DFT results

When Sn_Nb (12-fold site) in Nb₅Se₄ [I4/m, no. 87] (1 in every 15 substituted) is calculated with MS-B86bl (remark: doubtful: it includes the strain energy of another functional's geometry), the substitutional energy is 1.85 eV.
When the (0 1 0) surface of Ni₃Sb₂As₂ [P2₁/c, no. 14] (6.4 Å slab) is calculated with DFT-HSE06, the computed band gap is 0.00 eV.
We ran DFT-PBEsol on SrCa₃Ag₂Pd₂ [P4̄m2, no. 115] and found that its V/N is 23.4 A^3/atom.
We ran DFT-HSE06 on Se_O in cubic antiperovskite Ba₃SnO (1 in every 8 substituted) and found that its computed HOMO-LUMO energy gap ΔE_HL is 0.000 eV.
We ran HSEsol on the (0 1 0) surface of K₂CdSbH [P2₁/m, no. 11] (9.6 Å slab) and found that its ionization potential (IP) is 3.70 eV.
We ran DFT-HSE06 on the (0 1 0) surface of RbO₂F₂ [C2/m, no. 12] (8.8 Å slab) and found that its ionization potential (IP) is 7.16 eV.
When the (112̄0) surface of Co₃PtNi₂ [P3m1, no. 156] (3.8 Å slab) is calculated with DFT-HSE06, the computed band gap is 0.00 eV.
We ran LAK on Mg2ZrAgAuGa2 [P2/m] and found that its N(E) within ~0.4 eV of E_F is 0.394 states/eV per atom.
We ran rev-vdW-DF2 on Fe_Mo (next to 3 Se and 3 Te) in Mo₂Se₃Te [P3m1, no. 156] (1 in every 8 substituted) and found that its length of lattice vector a is 3.360 Å, its length of lattice vector c is 13.21 Å, its average bond length at the dopant site (6 nearest neighbors) is 2.551 Å and its relative change in volume per atom is -0.464 %.
When Ir_Ta in LaTaO₄ [Cmc2₁, no. 36] (1 in every 4 substituted) is calculated with DFT-PBEsol, the substitutional energy is 8.38 eV.
When neutral v_Cd (site 1 of 2) in NaCdSbS₃ [C2/c, no. 15] (24-atom supercell) is calculated with DFT-HSE06, the computed maximum gap around the Fermi energy is 1.589 eV and the computed HOMO-LUMO energy gap ΔE_HL is 0.000 eV.
We ran DFT-HSE06 on I_Se (site 2 of 4) in KAsSe₂ [Cc, no. 9] (1 in every 16 substituted) (remark: doubtful: it includes the strain energy of another functional's geometry) and found that its substitutional energy is 0.75 eV.
We ran DFT-HSE06 on the (001) surface of Rh3Ni2CuAl6 [C2/m] (12.4 Å film) and found that its N(E) within ~0.2 eV of E_F is 0.331 states/eV per atom.
We ran r²SCAN+SOC on the (1 1 0) surface of Ti₄TaRu₅ [P4/mmm, no. 123] (8.7 Å slab) and found that its E_vac − E_F is 4.61 eV.
We ran r²SCAN+D3(BJ) on a neutral Rh vacancy in RhPt2 [I4/mmm] (27-atom cell, Pt-rich) and found that its formation enthalpy is 0.80 eV.
We ran r²SCAN+D3(BJ) on Ca_Bi in rhombohedral Bi₂Se₃ (1 in every 14 substituted) and found that its length of lattice vector a is 4.134 Å, its length of lattice vector c is 29.19 Å, its average bond length at the dopant site (6 nearest neighbors) is 2.952 Å and its relative change in volume per atom is -1.083 %.
When the (112̄0) surface of Mg₂YCu₂Ge₂ [R3̄m, no. 166] (8.4 Å slab) is calculated with DFT-r2SCAN, the computed band gap is 0.00 eV.
We ran DFT-PBEsol on a neutral N vacancy (site 4 of 4) in HfZr6N7 [C2/m] (28-atom cell, from the pure elements) and found that its formation enthalpy is 3.41 eV.
We ran TASK on the (11-20) surface of ScSH [P-6m2] (6.9 Å film) and found that its electron affinity (EA) is 3.09 eV.
We ran DFT-PBEsol on Nb substituting for V in FrVN2 [Fd-3m] (1 in 8) and found that its substitutional energy is -0.07 eV.
When BaSr₃Sn₂O₈ [Cm, no. 8] is calculated with DFT (LDA) (remark: doubtful: it includes the strain energy of another functional's geometry), the Sr₂SnO₄–Ba₂SnO₄ mixing energy (Cmce endmembers as reference) is 11.81 meV/atom.
When SrNi₄O₈ [R3̄m, no. 166] is calculated with DFT-r2SCAN, the N(E) within ~0.4 eV of E_F is 0.354 states/eV per atom, the degree of spin polarisation around E_F is 12.97 % and the maximum local spin moment is 1.671 μB.
We ran PBEsol+U on Nb substituting for Se in NiSeO4 [Cmcm] (1 in 6) and found that its net spin magnetisation per cell is 11 μB and its maximum local spin moment is 1.744 μB.
We ran DFT-HSE06 on the (1 0 0) surface of YBO₂Se [Cmc2₁, no. 36] (11.2 Å slab) and found that its computed smallest valence-to-conduction band gap at the same k-point is 3.899 eV.
We ran DFT (LDA) on Re substituting for Li in Li2O [Fm-3m] (1 in 32) and found that its net spin magnetisation per cell is 4.001 μB and its maximum local spin moment is 2.784 μB.
We ran PBEsol+DMFT on the (1 1 0) surface of RhPd₅ [P4/mmm, no. 123] (5.8 Å slab) and found that its max. long-lived d moment (PM state) is 0.469 μB, its largest equal-time local magnetic moment of any d shell is 1.371 μB and its quasi-particle mass in units of the bare band mass is 1.370.
We ran r²SCAN-L on B_Te in rocksalt GaTe [Fm3̄m, no. 225] (3.7% B-doped) and found that its N(E) within ~0.4 eV of E_F is 0.382 states/eV per atom.
When MnFe₃Ni₃ [R3m, no. 160] is calculated with DFT-PBEsol (remark: doubtful), the N(E) within ~0.4 eV of E_F is 1.405 states/eV per atom, the degree of spin polarisation around E_F is -21.54 % and the maximum local spin moment is 2.109 μB.
We ran DFT-r2SCAN on Be_Al in Ta₂AlC MAX phase (25% Be-doped) and found that its N(E) within ~0.4 eV of E_F is 0.340 states/eV per atom.
We ran DFT-PBEsol on the (112̄0) surface of SrIrCoO₆ [P312, no. 149] (7.6 Å slab) (remark: doubtful) and found that its electron affinity (EA) is 5.66 eV.
We ran DFT-r2SCAN on Sc10Sn3Sb3 [P-62m] and found that its length of lattice vector a is 8.423 Å and its length of lattice vector c is 6.018 Å.
When TaRuCo2 [I4/mmm] is calculated with DFT-r2SCAN (remark: without LO-TO splitting), the highest optical phonon frequency at Γ is 246 1/cm.